First-principles data

LDA gives CdTiO3 [Pna21] (remark: the same calculation in r2SCAN+rVV10 missed its lab check; the cell is polar, so this may be a frozen ferroelectric's response) a static dielectric constant (at 0 K) of 162.0.